Calculated properties

Be$_{2}$Cd$_{2}$S$_{3}$Se (R3m), uniaxial strain ε = -1% along [1-100] by MACE-MPA-0 (machine-learned potential) → ΔE vs. the undeformed cell 0.414 meV/atom, uniaxial stress (+ tensile, − compressive) -0.634 GPa
tetragonal InAgSe$_{2}$, uniaxial strain ε = -1.5% along [110] by GAM → lowest Γ-point phonon frequency excluding acoustic modes (imaginary reported as negative) 30.97 cm⁻¹